Compound  System  Method  Remark  Ionization potential (IP) [eV]
gallium monotelluride  nanosheet, lattice parameters set to GaSe values  HSE06  -  4.94
ordered Sn0.5Ge0.5Se2  nanosheet, ε_biax = +2.4% in plane  SCAN  -  6.23
ordered PtS0.5Se1.5  nanosheet, ε_biax = +2.4% in plane  r²SCAN  doubtful  6.22
ordered AlSe0.5S0.5  nanosheet  RPBE  -  5.95
HfSeO  nanosheet, ε_biax = +0.5% in plane  HSE06@PBE  doubtful  3.94
BiSbTe3  nanosheet  HSE06@PBE  doubtful  4.31
Hf3S5Te  sheet, +6% biaxial strain in its plane  GGA-PBE  doubtful  6.28
BiSbI6  sheet, -1% uniaxial strain along a shortest lattice vector  r²SCAN  -  6.55
Cr3CoS4Br4  nanosheet, uniaxially strained by -1.2% along a shortest lattice vector  HSE06  -  6.64
BiSbSe3  nanosheet, ε_biax = +2.25% in plane  GGA-PBEsol  -  5.80
CdBi2Se4  nanosheet  PBE+SOC  -  5.66
GeBiInTe4  nanosheet  GGA-PBEsol  doubtful  5.30